Calculated properties

tetragonal PtFeHf₄ (P4/mcc, no. 124) / LDA / DOS near EF (about ±0.4 eV) 1.063 states/eV per atom
hexagonal In₅Ba₃ (P6₃/mmc, no. 194) / r2SCAN / DOS near EF (about ±0.4 eV) 0.487 states/eV per atom
Co5PdNi6 (Cmmm), (010) surface, 15.7 Å film / HSE06 / net magnetic moment μ 1.25 μ_B/atom
PuSe (Pm-3m), neutral Se vacancy, 32-atom cell / PBEsol / average outward displacement of the defect's nearest neighbors 0.057 Å / largest atomic shift in the host crystal 0.117 Å